the aqueous cleavage of the Hf-O bond of Hf(OH)3-OY(OH)2(H2O) (a cluster model of doped or mixed HfO2) by HF, 3 further explicit waters, etchant at 1 mol/L, a path on which the metal first binds the new group
functional: ωB97M-V/SMD//B3LYP-D4
remark: this method missed its lab check; a structure keeps a stray imaginary mode; includes the metal's uptake of water; the metal may hold too few waters; forms with a further bridge, which can be much lower, were left out
relative electronic energy of the intermediate with the bond uncleaved and a new ligand other than water at the metal center (separated reactants = 0): -233.1 kJ mol⁻¹